Simulation summary

crystal, space group, system, method, remark, isotropic ⁶⁹Ga hyperfine coupling a [MHz], axial ⁶⁹Ga hyperfine coupling b (A∥ = a + 2b) [MHz]
zinc-blende GaAs, "F-43m, no. 216", "interstitial Fe (Fe_i), charge +1, spin 3/2, about C3v symmetry, nucleus: Ga with 4 As at 2.45 to 2.47 Å, 4.75 Å from the atom with the most spin, mean of 3 alike", DFT-HSE06, the isotropic part lacks core polarization, 9.30, 0.73
α-GaN, -, "Ru incorporated on the Ga sublattice (RuGa), charge 0, spin 1/2, about Cs symmetry, nucleus: Ga with 4 N at 1.93 to 1.96 Å, 6.39 Å from the atom with the most spin, mean of 2 alike", DFT-HSE06, the isotropic part lacks core polarization, 10.5, 0.50
β-Ga2O3, C2/m, "Be on Ga's site next to Mg on Ga's site, charge -1, spin 1/2, on the Ga site with 4 O at a mean 1.84 Å and the Ga site with 6 O at a mean 2.00 Å, about C1 symmetry, nucleus: Ga with 4 O at 1.81 to 1.91 Å, 1.91 Å from the atom with the most spin", PBEsol on HSE06 geometries, the isotropic part lacks core polarization, -69.0, -1.25
zinc-blende GaP, -, "Te–Si complex (TeP–SiGa), charge +1, spin 1/2, about C3v symmetry, nucleus: Ga with 4 P at 2.36 to 2.37 Å, 7.74 Å from the atom with the most spin, mean of 6 alike", DD-PBE0 on HSE06 geometries, "this charge is never the stable one; rough, as it's sensitive to the k-mesh; the isotropic part lacks core polarization", 16.8, 0.58